1. Cl diffusion in the fcc Rh matrix, away from grain boundaries: DFT-PBEsol (remark: the same calculation in r2SCAN missed its lab check) activation enthalpy of diffusion, including any defect formation enthalpy 3.18 eV
2. Al<sub>2</sub>O<sub>3</sub> (amorphous, 7.2 surface OH per nm²), surface Al atom (bonded to 4 O, and to O of the adsorbate; 1.7 Å below the adsorbate-free surface's top heavy atom) beside intact adsorbed Hf(OtBu)4, adsorption density 0.45 nm⁻²: r2SCAN ΔSCF on r2SCAN+rVV10 geometries (remark: its lab check passed, but had no case like this; one small patch, and a learned potential made the glass; the surface is metastable, as it has a lower form; partly dissociated, with a bond stretched by over 18%; its calibration, in a metal, may not carry over; a bond of the surface opens) binding energy E<sub>b</sub> of the aluminum 2p3/2 level with respect to the vacuum level of the surface without adsorbates (calibrated to one measured line) 79.60 eV
3. W(110)-(2×1)-O (θ = 1/2, 3-fold hollow sites), Hf atom (in Cl3Hf; bonded to 3 Cl, and to 2 O of the surface) of reacted HfCl4 (split into Cl3Hf (on O and W) and Cl (on W)), adsorption density 0.88 nm⁻²: r2SCAN ΔSCF on r2SCAN+rVV10 geometries (remark: not checked against measurements; other products may be lower; less sure for a transition metal in a compound) E<sub>B</sub>(Hf 4f7/2) + Φ(adsorbate-free surface) − E<sub>B</sub>(Hf 4f7/2 of Hf bonded to 4 Cl in gas-phase HfCl<sub>4</sub>) -2.62 eV, hafnium 4f7/2 chemical shift (initial-state part, relative to hafnium bonded to 4 Cl in HfCl<sub>4</sub> vapour, after adding the work function of the surface without adsorbates) -0.11 eV, final-state (FS) term of the Hf 4f7/2 CLS (ref. Hf bound to 4 Cl in HfCl<sub>4</sub> gas, adsorbate-free surface WF added) -2.51 eV
4. amorphous In-Ga-Zn oxide (In:Ga:Zn = 1:2:1), Ga atom (neighbours O at 1.84, 1.86 and 1.87 Å; H at 1.60 Å; nearest metal Zn at 3.01 Å; 1.6 Å from the defect) at an O vacancy holding one H (charge +1; as H on metal; the missing O was bonded to 2 Ga and 1 Zn; nearest metals Ga at 1.7 Å, Zn at 2.2 Å, Ga at 2.9 Å, Ga at 3.0 Å and Zn at 3.3 Å): HSE06 on r2SCAN geometries (remark: such values missed their lab check; a learned potential made the glass; includes a lasting rearrangement of the glass; the sign means little, as η is near 1) ⁷¹Ga quadrupolar coupling constant C_Q 14.2 MHz, η<sub>Q</sub> 0.94
5. monoclinic HfO2 in P21/c, Ca on Hf's site next to F on O's site, charge 0, spin 1/2, on the O site with 3 Hf at a mean 2.08 Å, about C1 symmetry, nucleus: Hf with 7 O at 1.98 to 2.30 Å, 2.12 Å from the atom with the most spin: r2SCAN on HSE06 geometries (remark: this charge is never the stable one) spin-up minus spin-down electron count in the atom's Voronoi cell -0.011 electrons
6. Si<sub>2</sub>H<sub>6</sub>* dissociation to 2 SiH<sub>3</sub>* on Ru(0001) pre-covered with 5.9 Cl atoms/nm², periodic surface cell of 1.02 square nanometres: harmonic transition-state theory on rev-vdW-DF2 (remark: this method missed its lab check on clean surfaces' barriers; the barrier may be too low, as DFT didn't follow the whole path) log10 of the reverse rate coefficient in s⁻¹ per surface site at 300 °C, for unit coverages of the reacting species 0.8, log10 of the reactive sticking probability at 300 °C, assuming no blocking by the layer 0.0
7. SiHCl3 adsorbed on Co/Si-terminated CoSi(100) precovered with 3.2 Me-amd per nm², 1.56 nm² cell, Me-amd: N,N'-dimethylacetamidinate: rev-vdW-DF2 (remark: the layer has a lower arrangement that the search missed) largest Cl-Si bond length inside the adsorbate 2.05 Å, intra-adsorbate Si–H bond length 1.48 Å
8. Mo in Im-3m, cubic, interstitial H-H pair, 108-site supercell, H–H distance 1.62 Å, 3 shared host neighbors, each H coordinated by 4 Mo: RPBE on rescaled r2SCAN geometries (remark: not checked against measurements) E<sub>b</sub> (positive if bound) -0.385 eV
9. β-Ga<sub>2</sub>O<sub>3</sub>, vanadium atom occupying a Ga lattice site, 4-coordinate Ga site, mean Ga–O bond length 1.84 Å, spin-only moments 0 μB (charge +2) and 1 μB (charge +1), charge +1 in a higher-lying local minimum: HSE06 + one-dimensional multiphonon theory (remark: other routes probably dominate; such values missed their lab check badly, and real capture can be far faster) electron trapping cross-section at 300 K, direct multiphonon mechanism, trap charge +2 before capture 3.2e-16 cm², electron trapping cross-section at 150 K, direct multiphonon mechanism, trap charge +2 before capture 2.9e-16 cm², electron trapping cross-section at 450 K, direct multiphonon mechanism, trap charge +2 before capture 4.5e-16 cm², C<sub>n</sub> (300 K, direct multiphonon capture, defect charge q = +2 before capture) 7.1e-09 cm³/s, activation energy of the electron capture cross-section near 300 K, charge state +2 0.02 eV
10. amorphous indium gallium oxide with an atomic In:Ga ratio of 1:1, Ga atom (bonded to 4 O; 3.30 Å from the defect) at interstitial H (charge -1; as H on metal; nearest metals Ga at 1.5 Å, In at 2.3 Å, Ga at 3.2 Å, In at 3.3 Å and Ga at 3.3 Å): HSE06 on r2SCAN geometries (remark: such values missed their lab check; a learned potential made the glass; usually not the lowest form at this charge) ⁷¹Ga quadrupolar coupling constant C_Q 12.3 MHz
11. EtOH adsorbed on fluorinated wurtzite ZnO(0001), with 5.6 bridging F per nm², molecular adsorption, coverage 0.92 nm⁻²: RPBE-D3//r2SCAN+rVV10 (remark: not checked against measurements; the slab has an unscreened polarization field; a bond of the surface opens) binding energy to the surface (negative if bound) -1.31 eV
12. H_i defect in an MIM stack, Ru(0001)/a-HfO<sub>2</sub>/Ru(0001), z = 4.2 Å from the electrode's outer plane, interface 1, within a-HfO<sub>2</sub>, 10.5×10¹³ cm⁻²: DFT-HSE06 (remark: one site in one model; run without spin; only one void was searched; not checked against measurements) formation energy with E<sub>F</sub> at the electrode Fermi level, relative to H<sub>2</sub> molecules -0.22 eV
13. interstitial Si near the interface of HfO2/SiO2 on Si(001), 2.5 Å into the amorphous HfO2 from interface 2, the first interface of SiO2 with HfO2, bonded to 1 Hf + 3 O at charge +2, bonded to 1 Hf + 3 O at charge 0, Fermi level at the VBM of Si, against Si: DFT-HSE06 (remark: one site in one model; not converged with the cell's size; not checked against measurements) formation energy of the 0 charge state 2.19 eV
14. the aqueous cleavage of the Si-N bond of Si(NH2)2F-N(SiH3)2 (a cluster model of silicon nitride) by water (helped by NH3), 3 further explicit waters, etchant at 1 mol/L, associative path: r2SCAN-D4/SMD//B3LYP-D4 (remark: this method missed its lab check) Gibbs energy of the fifth transition state relative to the separated reactants (Si-O forms, 25 °C) 31.5 kJ/mol, Gibbs energy change from the separated reactants to the fifth intermediate (adduct) at 25 °C -40.7 kJ/mol, G<sub>rel</sub> of intermediate 6 (adduct, 25 °C, zero at isolated reactants) 19.6 kJ/mol, G(TS7) − G(separated reactants), H transfer, 25 °C 24.4 kJ/mol, Gibbs free energy of intermediate 7 (adduct) relative to the separated reactants at 25 °C 22.1 kJ/mol, Gibbs energy of the eighth transition state relative to the separated reactants (Si-N breaks, 25 °C) 23.9 kJ/mol
15. Ge, substitutional Sb dopant next to a substitutional B dopant, experimental lattice constants, q = 0: DFT-r2SCAN (remark: such values missed their lab check; one k-point can split like atoms by about 0.3 eV) initial-state contribution to the Ge 2p XPS binding-energy shift from the pristine crystal, averaged over 3 atoms 2.7 Å from the defect centre -0.05 eV, initial-state contribution to the Ge 2p XPS binding-energy shift from the pristine crystal, averaged over 3 atoms 3.3 Å from the defect centre 0.22 eV, initial-state contribution to the Ge 2p XPS binding-energy shift from the pristine crystal, averaged over 5 atoms 4.1 Å from the defect centre -0.01 eV, initial-state contribution to the Ge 2p XPS binding-energy shift from the pristine crystal, averaged over 3 atoms 4.8 Å from the defect centre -0.07 eV, initial-state contribution to the Ge 2p XPS binding-energy shift from the pristine crystal, averaged over 3 atoms 5.2 Å from the defect centre 0.09 eV, initial-state contribution to the Ge 2p XPS binding-energy shift from the pristine crystal, averaged over 2 atoms 5.6 Å from the defect centre -0.08 eV
16. RuAl in Pm-3m, Os on Al's site, rich limits set by the pure elements or spontaneous vacancies, ignoring other compounds: DFT-r2SCAN (remark: not checked against measurements) heat of solution of bulk osmium at the Ru-rich limit 0.65 eV, heat of solution of bulk osmium at the Al-rich limit 2.07 eV